Nb2N in P-31m, Hf diffusing by the vacancy mechanism, on the Nb sublattice, in a pair with one Nb vacancy by PBEsol on r2SCAN geometries (remark: not checked against measurements; activation energies built on it missed their lab check) -> migration barrier (within the (001) plane) 3.20 eV, upper bound on the migration barrier (in all three dimensions) 3.74 eV, top of the highest hop in which the guest moves (above the lowest guest-vacancy pair) 3.00 eV